Simulation summary

Ir(111) with one fcc-bound O atom per four top-layer Ir atoms (2×2 periodicity), I atom (bonded to Ti, and to Ir of the surface) of intact adsorbed TiI4, adsorption density 0.98 nm⁻² | PBEsol ΔSCF on r²SCAN+rVV10 geometries (remark: its lab check passed, but had no case like this; at best metastable, as a reacted form is lower; a bond of the surface opens) | BE(I 3d5/2) relative to the Fermi edge with single-line experimental calibration 618.92 eV
bare NiSi(010), in the setting Pnma, whose b is the shortest axis, I atom (bonded to Hf, and to Ni and Si of the surface) of intact adsorbed HfI4, coverage 0.89 per nm² | r²SCAN ΔSCF on r²SCAN+rVV10 geometries (remark: its lab check passed, but had no case like this; the thin slab distorts; the surface is metastable, as it has a lower form; partly dissociated, with a bond stretched by over 18%; at best metastable, as a reacted form is lower) | BE(I 3d5/2) relative to the Fermi edge with single-line experimental calibration 619.28 eV
Si(100)-(2×1), with one NH2 and one H on each dimer, and every NH2 on the same side of the row, I atom (in H2ISi; bonded to Si) of reacted SiH2I2 (split into H2ISi (on N) and I (with no bond to the surface)), coverage 0.85 per nm² | HSE06 ΔSCF on r²SCAN+rVV10 geometries (remark: its lab check passed, but had no case like this; other products may be lower) | binding energy Eb of the iodine 3d5/2 level with respect to the vacuum level of the surface without adsorbates (calibrated to one measured line) 624.91 eV